Simulation summary

## polar orthorhombic (Pca21) Hf0.5Zr0.5O2 with Y on 3.12% of the cation sites, Ga on 3.12% of the cation sites and compensating vacancies on 1.56% of the O sites, stress-free, one quasi-random Hf15Zr15YGaO63 cell, single domain, axis 1 the long one and 3 along the polarization as counted from fluorite
LDA results
remark: not checked against measurements
elastic constant C44: 78 GPa
elastic constant C55: 81 GPa
elastic constant C66: 120 GPa

## scandium-doped HfO2 in the polar Pca2_1 phase, Sc on 6.25% of cation sites with compensating V_O on 1.56% of O sites, (001)-oriented film, ε = -1% (biaxial), one Hf30Sc2O63 special quasirandom structure, monodomain, x1 along the long cell axis, x3 along P referenced to fluorite
r²SCAN+rVV10 results
remark: not checked against measurements
elastic constant C44: 94 GPa
elastic constant C55: 97 GPa
elastic constant C66: 138 GPa

## aluminum-doped HfO2 in the polar Pca2_1 phase, Al on 12.5% of cation sites with compensating V_O on 3.12% of O sites, (001)-oriented film, ε = 0% (biaxial), one Hf28Al4O62 special quasirandom structure, monodomain, x1 along the long cell axis, x3 along P referenced to fluorite
LDA results
remark: not checked against measurements; a more distorted form of the stress-free polar phase is lower
elastic constant C44: 84 GPa
elastic constant C55: 60 GPa
elastic constant C66: 107 GPa

## polar orthorhombic (Pca21) ZrO2 with Lu on 6.25% of the cation sites and Ta on 6.25% of the cation sites, stress-free, one quasi-random Zr28Lu2Ta2O64 cell, single domain, axis 1 the long one and 3 along the polarization as counted from fluorite
LDA results
remark: not checked against measurements
elastic constant C44: 86 GPa
elastic constant C55: 93 GPa
elastic constant C66: 130 GPa

## ZrO2 (polar orthorhombic, Pca2_1) co-doped with La on 12.5% and Ge on 6.25% of cation sites, with charge-compensating vacancies on 3.12% of the O sublattice, stress-free, one Zr26La4Ge2O62 SQS, monodomain, 1 = long axis, 3 = polarization direction with fluorite as the nonpolar reference
r²SCAN results
remark: not checked against measurements; the polar phase is strongly distorted; a more distorted form of the stress-free polar phase is lower
elastic constant C44: 57 GPa
elastic constant C55: 47 GPa
elastic constant C66: 73 GPa

## polar orthorhombic (Pca21) ZrO2 with La on 6.25% of the cation sites and Nb on 6.25% of the cation sites, (001) film at +2% biaxial strain, one quasi-random Zr28La2Nb2O64 cell, single domain, axis 1 the long one and 3 along the polarization as counted from fluorite
r²SCAN+rVV10 results
remark: not checked against measurements
elastic constant C44: 74 GPa
elastic constant C55: 53 GPa
elastic constant C66: 85 GPa

## scandium-doped ZrO2 in the polar Pca2_1 phase, Sc on 6.25% of cation sites with compensating V_O on 1.56% of O sites, (111)-oriented film, ε = +1% (biaxial), one Zr30Sc2O63 special quasirandom structure, monodomain, x1 along the long cell axis, x3 along P referenced to fluorite
LDA results
remark: not checked against measurements
elastic constant C44: 76 GPa
elastic constant C55: 77 GPa
elastic constant C66: 111 GPa

## polar orthorhombic (Pca21) Hf0.5Zr0.5O2 with Ga on 6.25% of the cation sites and compensating vacancies on 1.56% of the O sites, (111) film at +2% biaxial strain, one quasi-random Hf15Zr15Ga2O63 cell, single domain, axis 1 the long one and 3 along the polarization as counted from fluorite
LDA results
remark: not checked against measurements
elastic constant C44: 73 GPa
elastic constant C55: 58 GPa
elastic constant C66: 103 GPa

## polar o-ZrO2 co-doped with cation-site Gd (6.25%) and anion-site F (3.12%), stress-free, one Zr30Gd2O62F2 SQS, monodomain, 1 = long axis, 3 = polarization direction with fluorite as the nonpolar reference
r²SCAN results
remark: not checked against measurements
elastic constant C44: 81 GPa
elastic constant C55: 76 GPa
elastic constant C66: 112 GPa

## Pca2₁ Hf0.5Zr0.5O2, (101)-oriented film, ε = +3% (biaxial), one Hf16Zr16O64 special quasirandom structure, monodomain, x1 along the long cell axis, x3 along P referenced to fluorite
LDA results
remark: not checked against measurements
elastic constant C44: 77 GPa
elastic constant C55: 59 GPa
elastic constant C66: 108 GPa

## calcium-doped ZrO2 in the polar Pca2_1 phase, Ca on 3.12% of cation sites with compensating V_O on 1.56% of O sites, (001)-oriented film, ε = 0% (biaxial), one Zr31CaO63 special quasirandom structure, monodomain, x1 along the long cell axis, x3 along P referenced to fluorite
LDA results
remark: not checked against measurements
elastic constant C44: 82 GPa
elastic constant C55: 84 GPa
elastic constant C66: 117 GPa

## Ti-alloyed polar Pca2₁ HfO2 with Ti on 25% of cation sites, stress-free, one Hf24Ti8O64 SQS, monodomain, 1 = long axis, 3 = polarization direction with fluorite as the nonpolar reference
PBEsol results
remark: not checked against measurements
elastic constant C44: 80 GPa
elastic constant C55: 69 GPa
elastic constant C66: 116 GPa

## Hf0.5Zr0.5O2 (polar orthorhombic, Pca2_1) co-doped with Gd on 6.25% and Ce on 3.12% of cation sites, with charge-compensating vacancies on 1.56% of the O sublattice, stress-free, one Zr15Hf14Gd2CeO63 SQS, monodomain, 1 = long axis, 3 = polarization direction with fluorite as the nonpolar reference
r²SCAN results
remark: not checked against measurements
elastic constant C44: 82 GPa
elastic constant C55: 74 GPa
elastic constant C66: 108 GPa

## layered Y-doped Pca2₁ ZrO2, Y on 12.5% of cation sites filling adjacent cation planes ⊥ b in turn, with compensating vacancies on 3.12% of O sites, zero stress, Zr28Y4O62 supercell, single domain, axis 1 ∥ long axis, axis 3 ∥ P (fluorite reference)
r²SCAN+rVV10 results
remark: not checked against measurements; the polar phase is strongly distorted
elastic constant C44: 68 GPa
elastic constant C55: 59 GPa
elastic constant C66: 87 GPa

## polar orthorhombic (Pca21) HfO2 with Ca on 6.25% of the cation sites and compensating vacancies on 3.12% of the O sites, (111) film at +2% biaxial strain, one quasi-random Hf30Ca2O62 cell, single domain, axis 1 the long one and 3 along the polarization as counted from fluorite
r²SCAN+rVV10 results
remark: not checked against measurements
elastic constant C44: 77 GPa
elastic constant C55: 59 GPa
elastic constant C66: 92 GPa

## lutetium-doped ZrO2 in the polar Pca2_1 phase, Lu on 6.25% of cation sites with compensating V_O on 1.56% of O sites, (111)-oriented film, ε = +2% (biaxial), one Zr30Lu2O63 special quasirandom structure, monodomain, x1 along the long cell axis, x3 along P referenced to fluorite
r²SCAN results
remark: not checked against measurements
elastic constant C44: 71 GPa
elastic constant C55: 44 GPa
elastic constant C66: 85 GPa

## polar orthorhombic (Pca21) ZrO2 with 12.5% Ce on the cation sites, the dopants filling adjacent cation planes in turn, normal to the b axis, zero stress, Zr28Ce4O64 supercell, single domain, axis 1 ∥ long axis, axis 3 ∥ P (fluorite reference)
PBEsol results
remark: not checked against measurements
elastic constant C44: 74 GPa
elastic constant C55: 73 GPa
elastic constant C66: 103 GPa

## cation-codoped polar orthorhombic ZrO2 containing Y (6.25% of cation sites) and Nb (6.25% of cation sites), (001)-oriented film, ε = -2% (biaxial), one Zr28Y2Nb2O64 special quasirandom structure, monodomain, x1 along the long cell axis, x3 along P referenced to fluorite
PBEsol results
remark: not checked against measurements
elastic constant C44: 81 GPa
elastic constant C55: 91 GPa
elastic constant C66: 135 GPa

## polar orthorhombic (Pca21) ZrO2 with Al on 6.25% of the cation sites, Sc on 6.25% of the cation sites and compensating vacancies on 3.12% of the O sites, stress-free, one quasi-random Zr28Al2Sc2O62 cell, single domain, axis 1 the long one and 3 along the polarization as counted from fluorite
r²SCAN+rVV10 results
remark: not checked against measurements; a more distorted form of the stress-free polar phase is lower
elastic constant C44: 69 GPa
elastic constant C55: 54 GPa
elastic constant C66: 91 GPa

## lanthanum-doped HfO2 in the polar Pca2_1 phase, La on 6.25% of cation sites with compensating V_O on 1.56% of O sites, (111)-oriented film, ε = -3% (biaxial), one Hf30La2O63 special quasirandom structure, monodomain, x1 along the long cell axis, x3 along P referenced to fluorite
LDA results
remark: not checked against measurements
elastic constant C44: 85 GPa
elastic constant C55: 82 GPa
elastic constant C66: 120 GPa

## aluminum-doped HfO2 in the polar Pca2_1 phase, Al on 12.5% of cation sites with compensating V_O on 3.12% of O sites, stress-free, one Hf28Al4O62 SQS, monodomain, 1 = long axis, 3 = polarization direction with fluorite as the nonpolar reference
r²SCAN+rVV10 results
remark: not checked against measurements; a more distorted form of the stress-free polar phase is lower
elastic constant C44: 85 GPa
elastic constant C55: 48 GPa
elastic constant C66: 100 GPa

## polar orthorhombic (Pca21) ZrO2 with N on 3.12% of the anion sites and compensating vacancies on 1.56% of the O sites, (111) film at 0% biaxial strain, Zr32O61N2 cell, single domain, axis 1 the long one and 3 along the polarization as counted from fluorite
r²SCAN results
remark: not checked against measurements
elastic constant C44: 81 GPa
elastic constant C55: 79 GPa
elastic constant C66: 111 GPa

## polar orthorhombic (Pca21) Hf0.5Zr0.5O2 with Ta on 6.25% of the cation sites and N on 3.12% of the anion sites, stress-free, one quasi-random Hf15Zr15Ta2O62N2 cell, single domain, axis 1 the long one and 3 along the polarization as counted from fluorite
LDA results
remark: not checked against measurements
elastic constant C44: 91 GPa
elastic constant C55: 97 GPa
elastic constant C66: 137 GPa

## polar orthorhombic (Pca21) Hf0.5Zr0.5O2 with S on 6.25% of the anion sites, stress-free, one Hf16Zr16O60S4 SQS, monodomain, 1 = long axis, 3 = polarization direction with fluorite as the nonpolar reference
PBEsol results
remark: not checked against measurements
elastic constant C44: 48 GPa
elastic constant C55: 81 GPa
elastic constant C66: 122 GPa

## HfO2 (polar orthorhombic, Pca2_1) co-doped with La on 6.25% and Gd on 6.25% of cation sites, with charge-compensating vacancies on 3.12% of the O sublattice, stress-free, one Hf28La2Gd2O62 SQS, monodomain, 1 = long axis, 3 = polarization direction with fluorite as the nonpolar reference
r²SCAN results
remark: not checked against measurements
elastic constant C44: 68 GPa
elastic constant C55: 65 GPa
elastic constant C66: 88 GPa

## ZrO2 (polar orthorhombic, Pca2_1) co-doped with Al on 6.25% and Ge on 3.12% of cation sites, with charge-compensating vacancies on 1.56% of the O sublattice, stress-free, one Zr29Al2GeO63 SQS, monodomain, 1 = long axis, 3 = polarization direction with fluorite as the nonpolar reference
LDA results
remark: not checked against measurements; the polar phase is strongly distorted
elastic constant C44: 68 GPa
elastic constant C55: 39 GPa
elastic constant C66: 87 GPa

## polar o-Hf0.5Zr0.5O2 co-doped with cation-site Al (3.12%) and anion-site F (1.56%), stress-free, one Zr16Hf15AlO63F SQS, monodomain, 1 = long axis, 3 = polarization direction with fluorite as the nonpolar reference
HSE06 results
remark: not checked against measurements
elastic constant C44: 90 GPa
elastic constant C55: 79 GPa
elastic constant C66: 119 GPa

## calcium-doped Hf0.5Zr0.5O2 in the polar Pca2_1 phase, Ca on 6.25% of cation sites with compensating V_O on 3.12% of O sites, (111)-oriented film, ε = -2% (biaxial), one Hf15Zr15Ca2O62 special quasirandom structure, monodomain, x1 along the long cell axis, x3 along P referenced to fluorite
r²SCAN+rVV10 results
remark: not checked against measurements
elastic constant C44: 87 GPa
elastic constant C55: 80 GPa
elastic constant C66: 112 GPa

## polar orthorhombic (Pca21) HfO2, (101) film at +3% biaxial strain, single domain, axis 1 the long one and 3 along the polarization as counted from fluorite
LDA results
remark: not checked against measurements
elastic constant C44: 82 GPa
elastic constant C55: 66 GPa
elastic constant C66: 115 GPa

## Ce-alloyed polar Pca2₁ ZrO2 with Ce on 12.5% of cation sites, stress-free, one Zr28Ce4O64 SQS, monodomain, 1 = long axis, 3 = polarization direction with fluorite as the nonpolar reference
r²SCAN+rVV10 results
remark: not checked against measurements
elastic constant C44: 81 GPa
elastic constant C55: 78 GPa
elastic constant C66: 111 GPa

## magnesium-doped ZrO2 in the polar Pca2_1 phase, Mg on 3.12% of cation sites with compensating V_O on 1.56% of O sites, (111)-oriented film, ε = +2% (biaxial), one Zr31MgO63 special quasirandom structure, monodomain, x1 along the long cell axis, x3 along P referenced to fluorite
r²SCAN results
remark: not checked against measurements
elastic constant C44: 70 GPa
elastic constant C55: 49 GPa
elastic constant C66: 88 GPa

## gadolinium-doped Hf0.5Zr0.5O2 in the polar Pca2_1 phase, Gd on 6.25% of cation sites with compensating V_O on 1.56% of O sites, (001)-oriented film, ε = -3% (biaxial), one Hf15Zr15Gd2O63 special quasirandom structure, monodomain, x1 along the long cell axis, x3 along P referenced to fluorite
PBEsol results
remark: not checked against measurements
elastic constant C44: 84 GPa
elastic constant C55: 88 GPa
elastic constant C66: 133 GPa